Calculated properties

At the PBEsol level, Mg-site Au (Au_Mg) in Pb₂Mg (P-6m2, No. 187) (12.5% Au) shows a lattice parameter a of 3.455 angstrom, a unit-cell edge length c of 15.78 angstrom, an average bond length at the dopant site (12 nearest neighbors) of 3.355 angstrom and a change in cell volume per atom of -0.667 %.

According to r2SCAN, Sc3InN4 (Pm-3m) has a G_VRH of 144.4 GPa, a Young's modulus E in the Hill approximation of 351.1 GPa, a ScN–InN mixing energy (Fm-3m endmembers as reference) of 47.09 meV/atom, a VRH Poisson's ratio of 0.215, a longitudinal sound velocity v_l (polycrystalline) of 8.576 km/s and a shear sound speed (polycrystalline) of 5.165 km/s.

According to LDA, Al-site Zn (Zn_Al) in CsAlO₂ (cesium aluminate) (Fd-3m, No. 227) (1 in 8) has a lattice parameter a of 8.055 angstrom, an average bond length at the dopant site (4 nearest neighbors) of 1.898 angstrom and a change in cell volume per atom of 0.341 %.

At the vdW-DF-cx level, Ag substituting for Sr in cubic SrTiO3 (Pm-3m) (1 in 8) (remark: doubtful: it includes the strain energy of another functional's geometry) shows a ΔE_sub of 8.08 eV.